{"compound": "LiCa7Pt24O48", "space_group": "Cmmm", "method": "DFT-r2SCAN", "formation energy per atom [eV/atom]": -1.20}
{"compound": "monoclinic Bi5Ru2O12", "space_group": "C2/m, #12", "system": "neutral vacancy on the oxygen sublattice", "method": "r2SCAN+rVV10", "vacancy-induced Δμ_tot [μ_B]": 1.19}
{"compound": "hexagonal TiCoGe", "space_group": "P-62m, #189", "system": "(11-21) face", "method": "DFT-r2SCAN", "surface energy γ [J/m^2]": 1.83}
{"compound": "orthorhombic Mg2MoO4", "space_group": "Pbca, #61", "system": "(010) face", "method": "r2SCAN+U", "surface energy γ [J/m^2]": 1.28}
{"compound": "trigonal CrTeCl", "space_group": "P3m1, #156", "method": "r2SCAN+rVV10", "cell volume per atom [A^3/atom]": 24.7}
{"compound": "monoclinic Ca4LaO(BO3)3", "space_group": "Cm, #8", "system": "(010) face", "method": "band alignment (HSE06, as a correction to r2SCAN)", "remark": "a learned potential puts a cut that couldn't be used 0.30 J/m² lower", "E_CBM − E_CBM(GaN) at the HSE06 level [eV]": 2.76, "Ev(GaN) − Ev at the HSE06 level [eV]": 0.11, "HSE06 limiting barrier height from GaN at the most stable surface [eV]": 0.11}
{"compound": "monoclinic Li2ZrO3", "space_group": "C2/c, #15", "method": "DFT-HSE06", "calculated smallest valence-to-conduction band separation at the same k-point [eV]": 5.98}
{"compound": "orthorhombic Sc2TiPt3", "space_group": "Immm, #71", "method": "DFT-PBEsol", "formation energy per atom [eV/atom]": -1.12}
{"compound": "orthorhombic Li3Cu13", "space_group": "Amm2, #38", "system": "(100) face", "method": "DFT-r2SCAN", "r2SCAN energy change on adsorption of H2O without dissociation [eV]": -0.71}
{"compound": "rhombohedral MgHgSeS", "space_group": "R3m, #160", "system": "nitrogen interstitial", "method": "r2SCAN+rVV10, against HSE06's band edges", "donor depth below Ec [eV]": 1.09, "acceptor level position above Ev [eV]": 1.08, "distance of the deepest charge transition level from the closer band edge [eV]": 0.16}
{"compound": "CaF2-type CoSi2", "system": "oxygen interstitial", "method": "DFT-r2SCAN", "binding energy (BE) of one additional O atom [eV]": 1.07, "change in cell volume induced by one extra oxygen atom [Å³]": 10.6, "Δμ_tot of the cell upon incorporation of a single O atom [μ_B]": 0.00}
{"compound": "tetragonal Tl2ZnSiTe4", "space_group": "I-42m, #121", "system": "(310) face", "method": "r2SCAN+rVV10", "surface energy γ [J/m^2]": 0.39}
{"compound": "tetragonal Tc5Si3", "space_group": "I4/mcm, #140", "method": "DFT-r2SCAN", "shear modulus [GPa]": 113, "modulus of elasticity in tension [GPa]": 298}
{"compound": "orthorhombic BaYAgSe3", "space_group": "Cmcm, #63", "system": "neutral vacancy on the selenium sublattice, under selenium-rich conditions", "method": "DFT-HSE06", "E_form [eV]": 2.76}
{"compound": "cubic MgNbFe4", "space_group": "F-43m, #216", "method": "DFT-r2SCAN", "site magnetic moment (max.) [μ_B]": 2.35, "volume magnetization μ0M [T]": 1.03, "magnitude of the spin polarization at the Fermi level [%]": 41}
{"compound": "monoclinic Sc5Te8", "space_group": "C2/m, #12", "method": "DFT-r2SCAN", "γ (most stable face and termination) [J/m^2]": 0.28}